Q: What does r2SCAN+rVV10 give for Rb2LaSb4O12F (space group R-3)?
A: The volume per atom is 15.9 Å3/atom.

Task: estimate the HSE06, as a correction to r2SCAN+rVV10 result for a beta-cadmium diphosphide(001) slab.
Answer: HSE06-calculated ionization energy (IE) 5.00 eV and electron affinity χ calculated with HSE06 2.86 eV

Q: What does r2SCAN+rVV10 give for copper tantalum telluride (Cu$_{3}$TaTe$_{4}$) (space group P3m1, trigonal) (remark: the magnetic order is undecided)?
A: The maximum atomic magnetic moment μ$_{max}$ is 0.32 Bohr magnetons, the μ_0M_s is 0.03 T, the absolute spin polarisation at the Fermi level is 4 % and the energy advantage of parallel spin alignment over the best alternative arrangement is 0.0 meV per magnetic atom.

Q: What does r2SCAN+rVV10 give for F$_{4}$O$_{4}$Sn$_{3}$ (space group P2$_{1}$/c, monoclinic)?
A: The modulus of elasticity in shear is 33 GPa and the Young's modulus is 82 GPa.